Simulation summary

| formula | symmetry | functional | average distance d_avg from Mg to the 2 nearest atoms [angstrom] |
|---|---|---|---|
| Sr3Mg3N2Sb2 | Fmmm | r²SCAN | 2.212 |